Simulation summary

When N2H4* → 2 NH2* on C2H5-precovered Ru(0001) (5.9 C2H5/nm²) (slab cell with a surface area of 1.02 nm²) is calculated with RPBE//rev-vdW-DF2, the reverse Ea relative to isolated adsorbed products is 1.59 eV and the change in transition-state energy from the clean surface, with both energies relative to the gas is 1.50 eV.
When gaseous C8H24B2N2 (SMILES CC(C)(C)[NH+]1[BH2-][NH+](C(C)(C)C)[BH2-]1) (from the crystal with space group Pbca, 4 formula units per primitive cell) is calculated with rev-vdW-DF2, the μ is 0.94 D, the lowest harmonic vibrational frequency is 39 cm⁻¹ and the mean r(B–N) is 1.607 angstrom.
When an O atom (bonded to 2 Ga and 1 Zn; 3.62 Å from the defect) at an O vacancy holding two H (charge +2; as one H on metal and a hydroxyl; the missing O was bonded to 2 Ga and 1 Zn; nearest metals Zn at 1.7 Å, Ga at 1.8 Å, Ga at 3.0 Å, Ga at 3.1 Å and Ga at 3.6 Å) in amorphous Ga-Zn oxide (Ga:Zn = 1:1) is calculated with LAK on r²SCAN geometries (remark: such values missed their lab check; a learned potential made the glass; includes a lasting rearrangement of the glass), the electric quadrupole coupling constant C_Q of the O-17 nucleus is 5.81 MHz.
We ran r²SCAN+rVV10 on the reaction O-H* + ZnEt2 → O-ZnEt* + C2H6 (first ligand exchange) on hydroxylated wurtzite ZnO(10-10), with 3.0 terminal OH, 3.0 bridging OH and 3.0 H2O per nm² (1.34 nm² cell) (remark: this method missed its lab check on barriers) and found that its activation energy from the adsorbed state is 0.48 eV, its ETS relative to separated reactants is -0.36 eV, its ΔE‡_rev (adsorbed products) is 1.55 eV and its max(Ej − Ei) over all states i and later states j of the reaction path, including the desorbed state is 0.48 eV.
We ran r²SCAN+rVV10 with HSE06 band edges on an Ag_Al center in Al4Sb3As (space group P-43m, cubic) (chemically ordered alloy, growth conditions giving the lowest formation energy, Δμ(Ag) = 0 eV, Δμ(Al) = -0.48 eV with respect to elemental Ag and Al) (remark: not checked against measurements) and found that its formation energy E_f of the defect with charge 0 for a Fermi level at the top of the valence band is 1.68 eV and its formation energy E_f of the defect with charge -2 for a Fermi level at the top of the valence band is 3.24 eV.
We ran r²SCAN on r²SCAN+rVV10 geometries on a surface W atom (bonded to 10 W, and to Mo of the adsorbate; level with the adsorbate-free surface's top heavy atom) beside reacted Mo(NtBu)2(NMe2)2 (split into C10H24MoN3 (on W) and C2H6N (on W)) on adsorbate-free W(110) (adsorbed at an areal density of 0.67/nm²) (remark: other products may be lower) and found that its ground-state Bader charge of W is 0.00 e and its QTAIM charge of W in the presence of the core hole, including the hole's charge is -0.62 e.
We ran PBEsol ΔSCF on r²SCAN+rVV10 geometries on a Si atom (bonded to 3 C and N; Si-C 1.85 to 1.89 Å, Si-N 1.89 Å) of intact adsorbed SiMe3(NHSiMe3) on bare β-Si3N4 (0001) surface (adsorbed at an areal density of 0.67/nm²) (remark: not checked against measurements; the surface is metastable, as it has a lower form; at best metastable, as a reacted form is lower) and found that its core-level Si 2p3/2 binding-energy shift relative to Si bonded to N and 3 C in gaseous SiMe3(NHSiMe3) is 1.35 eV.
When the gas-phase reaction TiI4 + HBr → TiBrI3 + HI is calculated with transition-state theory with Eckart tunneling on CCSD(T)//ωB97X-D3(BJ) (remark: the same calculation in ωB97M-V missed its lab check on rates; its basis overbinds saddles with such heavy atoms, so the barrier is probably too low), the log₁₀ of the second-order rate constant (cm³ molecule⁻¹ s⁻¹) in the infinite-pressure limit at 100 °C is -20.2, the log₁₀ of the second-order rate constant (cm³ molecule⁻¹ s⁻¹) in the infinite-pressure limit at 200 °C is -18.5, the log₁₀ of the second-order rate constant (cm³ molecule⁻¹ s⁻¹) in the infinite-pressure limit at 300 °C is -17.3 and the log₁₀ of the second-order rate constant (cm³ molecule⁻¹ s⁻¹) in the infinite-pressure limit at 400 °C is -16.4.
We ran rev-vdW-DF2 on atomic H adsorbed on Ni-terminated δ-Ni2Si(100) (axes b < a < c) precovered with 7.6 H per nm² (slab cell with a surface area of 1.05 nm²) and found that its q_Bader(ads) is -0.44 e, its ΔΦ_ads is -0.01 eV and its harmonic ν_max of the adsorbate is 1540 cm⁻¹.
When an In atom (with a share of the trapped electrons; neighbours O at 2.12, 2.19, 2.24 and 2.45 Å; nearest metal Zn at 2.67 Å; 4.18 Å from the defect) at interstitial H (charge -1; as a hydroxyl; nearest metals Ga at 2.3 Å, In at 2.8 Å, In at 2.8 Å, In at 2.9 Å and Ga at 2.9 Å) in amorphous phase of In-Ga-Zn-O with 2:3:1 cation stoichiometry is calculated with r2SCAN meta-GGA (remark: a learned potential made the glass; metals trap two of the electrons, and in HSE06 such forms are almost never as stable as charge +1; includes a lasting rearrangement of the glass), the ns(defect) − ns(no defect) within the same atom's sphere is 0.10.
We ran HSE06 hybrid DFT on a Ga vacancy near the interface of pseudomorphic Al0.5Ga0.5N on GaN(0001) (3.5 Å into the Al0.5Ga0.5N from interface 2, the N face, (000-1), of GaN against Al0.5Ga0.5N, at a site bonded to 4 N) (remark: one site in one model; a broken-symmetry spin state; this method missed its lab check) and found that its U_eff (q = 0) is 0.71 eV.
We ran r²SCAN+rVV10 on the reaction HCl(g) → Cl(surface) + 1/2 H2(g) on Rh(111) slab, initially bare, with Cl surface coverage of 5.4 atoms per square nanometre (0.75 nm² slab cell) (remark: this method missed its lab check; r2SCAN+rVV10's magnetism here may be an artefact) and found that its mean ΔE_rxn from zero up to this coverage is -1.43 eV.
When the intermediate in the aqueous cleavage of the Si-H bond of SiH2(OH)-H by HF2⁻ (3 further explicit waters, etchant at 1 mol/L, associative path; at this point: adduct) is calculated with B3LYP-D4/C-PCM, the Si-H bond distance (bond to the leaving group) is 1.486 angstrom, the interatomic distance between Si and F in the new bond is 1.759 angstrom and the angle between the newly formed bond and the leaving-group bond is 91 deg.
When gaseous TeCl(NEt2) (name: chloro(diethylamido)tellurium) is calculated with G0W0@ωB97X-D3(BJ)//ωB97X-D3(BJ), the IE of occupied level 1, numbered from the top with degenerate levels merged is 8.1 eV.
When Ge on Si's site near the interface of HfO2/SiO2 on Si(001) (1.2 Å into the amorphous SiO2 from interface 2, the first interface of SiO2 with HfO2, at a site bonded to 4 O) is calculated with r2SCAN meta-GGA (remark: one site in one model; includes a wider rearrangement of the stack; the same calculation in HSE06 missed its lab check), the thermodynamic charge-state transition energy (0/-2) from the top of the silicon valence band is 0.38 eV.
We ran r2SCAN meta-GGA on Mn GB diffusion, Σ5 (001) twist boundary in fcc Cu (remark: this method missed its lab check; may depend on the cell's width) and found that its ΔE_seg (reference: most stable solute site in bulk Cu, negative = segregation favored) is -0.24 eV.
When the aqueous cleavage of the Si-O bond of Si(OSiH3)2(OCH3)-OSiH3 (a cluster model of SiO2) by H3PO4 (3 further explicit waters, etchant at 1 mol/L, a second alternative to the lowest path found, associative path) is calculated with PBE0-D3(BJ)/SMD//B3LYP-D4 (remark: this method missed its lab check), the largest free energy barrier at 25 °C measured from the reactants or any preceding minimum is 70.6 kJ/mol.
When a Zn atom (neighbours O at 1.88, 1.99 and 2.01 Å; nearest metal Ga at 2.70 Å; 1.94 Å from the defect) at an O vacancy with one H 3.4 Å away (charge 0; as H on metal; the missing O was bonded to 1 Ga and 3 Zn; the metals nearest to the vacant site are Ga at 1.6 Å, Zn at 1.9 Å, Zn at 2.4 Å, Zn at 2.5 Å and Zn at 3.3 Å) in a-GaZnO (Ga:Zn = 1:5) is calculated with HSE06 on r²SCAN geometries (remark: not checked against measurements; a learned potential made the glass; the structure isn't a minimum in HSE06; the isotropic part lacks core polarization; this form is never the stable one in HSE06), the contact hyperfine coupling to the Zn-67 nucleus is 139 MHz, the ⁶⁷Zn hyperfine coupling Axx (smallest-magnitude principal value) is 127 MHz, the ⁶⁷Zn hyperfine principal value (intermediate in magnitude) is 130 MHz and the ⁶⁷Zn hyperfine tensor eigenvalue of greatest magnitude is 159 MHz.
We ran HSE06 hybrid DFT on an O vacancy in the interfacial region between Al2O3 and the As-terminated GaAs(001) substrate (4.7 Å into the amorphous Al2O3 from interface 1, the upper As-terminated (001) face of GaAs against Al2O3, at a site bonded to 2 Al, Fermi level at the VBM of GaAs, against O2 molecules) (remark: one site in one model; not checked against measurements) and found that its ΔHf (q = +1) is 6.27 eV and its ΔHf (q = 0) is 5.25 eV.
When an Ir atom inserted into amorphous HfAl2O5 (charge q = +1, EF − E_VBM = Eg/2, mean of the per-cell minimum-energy sites) is calculated with r2SCAN meta-GGA (remark: not checked against measurements; a learned potential made the glass; the glass settled further in some cells), the solution energy referenced to bulk Ir is 2.67 eV and the solution energy relative to a free Ir atom is -4.44 eV.
When Sr,Ta co-doped antipolar orthorhombic Pbca HfO2 with 6.25% Sr and 12.5% Ta on the cation sites (zero stress, one Hf26Ta4Sr2O64 special quasirandom structure (SQS)) is calculated with DFT-LDA (remark: not checked against measurements), the shortest lattice parameter of the pseudocubic cell is 4.967 angstrom, the intermediate pseudocubic lattice constant is 5.018 angstrom and the max(apc, bpc, cpc) is 5.192 angstrom.
When one triplet O2 molecule in non-crystalline ZrO2 (guest in the most stable position of one cell, its centre 1.36 Å from the nearest atom of the empty glass, nearest guest–host pair O–Zr at 2.32 Å) is calculated with rev-vdW-DF2 on r²SCAN+rVV10 geometries (remark: not checked against measurements; a learned potential made the glass; bonds of the glass change; the search can miss sites where the gas takes an electron or reacts; the gas is partly an ion, which semilocal DFT favours; some of the gas's spin passes to the glass), the E_sol (vs. free gas, < 0 if bound) is 0.91 eV.
We ran r2SCAN meta-GGA on a (110) slab of TaN (space group Fm-3m, cubic) (15.5 Å slab, a cut that shares one atomic plane's atoms between the two sides, with N outermost on one side and Ta on the other, reconstructed in a cell of 3.11 × 8.79 Å, on the side cut with N outermost, for the Ta atom 0.99 Å below the outermost atom) (remark: in r2SCAN the structure is unstable, or nearly so, even before it's strained; may depend on the slab's thickness; r2SCAN probably overstates the clean faces' magnetism; the clean faces are a reconstruction, which may need heat to form; the slab may have begun to change phase, so it may depend on the thickness; the slab has begun to turn into another phase) and found that its QTAIM atomic charge is 2.32 e and its minimum Ta-N distance is 1.888 angstrom.
When Be_Ga–Va_N in hexagonal GaN (charge +1, spin 1/2, about C3v symmetry, nucleus: N with 1 Be at 1.71 Å and 3 Ga at 1.94 to 1.97 Å, 3.3 Å from the atom with the most spin, mean of 3 alike) is calculated with PBEsol on HSE06 geometries (remark: this charge is never the stable one), the isotropic ¹⁴N hfcc is 1.72 MHz, the axial part b of the ¹⁴N hyperfine interaction (A∥ = a_iso + 2b) is 0.31 MHz, the ¹⁴N nuclear quadrupole coupling constant is -0.86 MHz and the spin-up minus spin-down electron count in the atom's Voronoi cell is 0.007 electrons.
We ran PBEsol with a finer k-mesh on r²SCAN+rVV10 geometries on a shorted capacitor of polar (Pca21) Hf0.5Zr0.5O2 (111) between Ru(0001) electrodes (6 cation planes thick, ordered alloy, hcp Ru strained to fit the film, abrupt single-domain model, polarization counted from cubic fluorite, with Sn in place of all the outermost cations at its top interface, at the top electrode) (remark: the same calculation in r2SCAN+rVV10 missed its lab check; includes any change in the interface's bonding) and found that its change in the interfacial barrier EC − EF on ferroelectric switching (P away from minus toward the electrode) is 0.29 eV.
We ran r2SCAN meta-GGA on an O vacancy close to the SiO2/Si0.5Ge0.5(001) interface, with unstrained Si0.5Ge0.5 (0.0 Å into the a-SiO2 from interface 1) (remark: one site in one model; shallow levels aren't counted) and found that its stable charge state for EF from EV to EC in Si0.5Ge0.5 is 0.00 e.
We ran r²SCAN ΔSCF on r²SCAN+rVV10 geometries on a C atom (bonded to 3 H and O; C-O 1.43 Å; one of 3 alike) of intact adsorbed Ti(OMe)4 on HfO2(-111) (monoclinic, hydroxylated, 2.3 terminal OH nm⁻² + 2.3 bridging OH nm⁻²) (adsorbed at an areal density of 0.76/nm²) (remark: not checked against measurements; a bond of the surface opens) and found that its core-level C 1s binding-energy shift (relative to C bonded to 3 H and O in gaseous Ti(OMe)4) is -0.12 eV, its initial-state part of the C 1s shift (relative to C bonded to 3 H and O in gaseous Ti(OMe)4) is 1.02 eV and its final-state (screening) part of the C 1s shift (relative to C bonded to 3 H and O in gaseous Ti(OMe)4) is -1.14 eV.
We ran r²SCAN+rVV10 on the reaction La-O + H2O → La-OH + H-O of one molecule with one La-O bond in non-crystalline La2O3 (at one 2.45 Å bond picked for a low transition state, with the attacked La bonded to 6 O, and the leaving O to 4 La at angles of 91°, 102° and 152° to the bond, at the transition state) (remark: a learned potential made the glass; other bonds change too; the attacked bond doesn't fully break) and found that its Bader effective charge of the La being attacked is 2.12 e, its AIM charge on the departing oxygen atom is -1.38 e, its partial charge (Bader) on the molecule's O is -1.38 e and its Bader charge of the transferred hydrogen is 0.61 e.
We ran LAK on r²SCAN geometries on a Ga atom (with a share of the trapped electrons; neighbours O at 1.88, 1.89 and 1.95 Å; nearest metal Ga at 2.41 Å; 2.83 Å from the defect) at interstitial H (charge -1; as a hydroxyl; nearest metals Ga at 2.4 Å, Ga at 2.6 Å, Ga at 2.8 Å, Ga at 2.8 Å and Ga at 2.9 Å) in amorphous Ga2O3 (a-Ga2O3) (remark: such values missed their lab check; a learned potential made the glass; metals trap two of the electrons) and found that its C_Q(⁷¹Ga) is 22.9 MHz and its asymmetry parameter η of the electric field gradient tensor is 0.84.
When the gas-phase protolysis SiCl2(NH2)2 + NH3 → SiCl(NH2)3 + HCl is calculated with r²SCAN-D4//ωB97X-D3(BJ) (remark: the same calculation in ωB97M-V missed its lab check on activation energies; the saddle lies below the separated products), the activation enthalpy ΔH‡ at 298 K for the singlet pathway from isolated reactants is -7.1 kJ/mol.
We ran ωB97M-V/SMD//B3LYP-D4 on the second transition state for hydrolysis of the In–As bond in the InAs cluster model In(OH)2(H2O)-AsH2 in water (no further explicit waters, etchant at 1 mol/L, hydrolysis; at this point: In-As breaks) and found that its Wiberg bond order (WBO) of the indium–arsenic bond to the leaving group is 0.17, its net atomic charge of the indium centre from intrinsic atomic orbitals is 1.58 e and its partial charge on the leaving arsenic from intrinsic atomic orbital analysis is 0.17 e.
When inward diffusion of P at the Si/Ti-terminated C54-TiSi2(131) surface (axes a < b < c, 1.4 P atoms/nm², from its most stable site on the surface to that up to 2.15 Å deep) is calculated with r²SCAN+rVV10 on rescaled rev-vdW-DF2 geometries (remark: not checked against measurements; the saddle leads to a state with a displaced host atom), the energy barrier for the entire pathway, neglecting zero-point vibrational energy is 4.26 eV.